DFT results

interstitial B at the metastable form of the coincidence interface of C54 TiSi2(001) with N-terminated wurtzite AlN(000-1), one solute atom in 0.79 nm², cells matched 4:9 at the surfaces, in-plane twist 0.1°, AlN strains 2.5% and 1.9%, abc setting ordered shortest to longest; r²SCAN (remark: not checked against measurements; an idealized interface, with no sites tried inside the AlN; the clean interface may be only metastable; may not be fully relaxed; the conductor would break within itself first; the fracture surfaces are metastable; includes a transfer of charge that parted faces wouldn't have); free-surface segregation energy from an interstitial site in bulk TiSi2 (negative if bound) (solute on the AlN fracture surface): -3.84 eV